TASK gives a near-interface Si vacancy with added H in an amorphous SiO₂/amorphous InGaZnO₄ stack (in the amorphous SiO₂, 1.8 Å away from interface 1) (remark: one site in one model; one charge is only metastable; includes a wider rearrangement of the stack; the same calculation in HSE06 missed its lab check) a transition level above valence band of amorphous InGaZnO4 (+1/0) of 2.59 eV.